Calculated properties

| formula | space group | system | functional | result |
|---|---|---|---|---|
| TiIrZnAl | #216 | - | r2SCAN shifted to the HSE06 gap | n∞ 4.71; high-frequency dielectric constant 22.2; refractive index at a wavelength of 589 nm 6.27; direct optical absorption onset E_onset at 1 μm⁻¹ 1.44 eV; calculated absorption edge offset above Eg 0.72 eV; direct optical absorption onset E_onset at 10 μm⁻¹ 1.56 eV |
| RbCuPu2Se4 | #63 | - | r2SCAN+rVV10 | a-axis electron effective mass 2.8 m_0; me* along c 12 m_0; me* along b 36 m_0 |
| Mg2ScO2(BO3) | Pbam | - | r2SCAN | B quadrupolar coupling constant CQ (absolute value) 2.70 MHz; frequency of the uppermost B NQR line 1.35 MHz |
| LaSb3Se6 | #11 | - | HSE06 | calculated electronic band gap 1.2 eV |
| SrAg2AlS4 | I222 | - | r2SCAN | ratio of absorption cross-section to particle volume for a small sphere suspended in water at wavelengths of 400 to 700 nm 5.5 μm²/μm³; ratio of absorption cross-section to particle volume for a small sphere suspended in water at wavelengths of 700 to 1350 nm 10 μm²/μm³ |
| gamma-Au5Zn8 | I-43m | - | r2SCAN | real part of the dielectric constant at a wavelength of 633 nm -16; imaginary dielectric function ε2(633 nm) 35 |
| TaFeRuIr | Pmmm | - | r2SCAN | DOS(EF) 0.59 per eV per atom |
| RbKEu2Bi2 | #99 | Eu-151 Moessbauer spectrometry | r2SCAN+rVV10 | Eu Mössbauer isomer shift with respect to EuF3 -9.4 mm/s; quadrupolar coupling constant at the Eu nucleus 4.44 mm/s; main component Vzz of the EFG tensor at Eu 3.53 ×10²¹ V/m²; electric field gradient asymmetry η at the europium nucleus 0.03 |
| Rb2LiAlH6 | #164 | - | r2SCAN shifted to the HSE06 gap | n∞ 1.71; high-frequency dielectric constant 2.92; refractive index at a wavelength of 589 nm 1.75; birefringence Δn at long wavelengths 0.017; birefringence value (Δn) at λ = 589 nm 0.020; Abbe value 27 |
| LiCrMo2O8 | #2 | - | r2SCAN+U | main component Vzz of the EFG tensor at Li -0.083 ×10²¹ V/m²; electric field gradient asymmetry η at the lithium nucleus 0.59; Li quadrupolar coupling constant CQ (absolute value) 0.080 MHz; frequency of the uppermost Li NQR line 0.043 MHz; main component Vzz of the EFG tensor at Cr 0.73 ×10²¹ V/m²; electric field gradient asymmetry η at the chromium nucleus 0.73 |
| La2Ir4Ga3Al | #115 | - | r2SCAN | DOS at the Fermi level (SOC included) 0.43 per eV per atom |
| abhurite (Sn21O6(OH)14Cl16) | - | - | r2SCAN | E(VB) − E(VB−1) 0.00 eV |